formula	case	method	remark	mean abs(C_Q) of In-115 over all sites [MHz]	mean absolute value of C_Q (e²qQ/h) for ¹¹⁵In in the 23 InO5 polyhedra [MHz]	mean absolute value of C_Q (e²qQ/h) for ¹¹⁵In in the 24 InO6 polyhedra [MHz]
non-crystalline In-Zn oxide of metal composition In:Zn = 2:1	48 In atoms, quenched sample no. 3, free of defects	LAK on r²SCAN geometries	such values missed their lab check, which had only other elements; a learned potential made the glass	199	224	170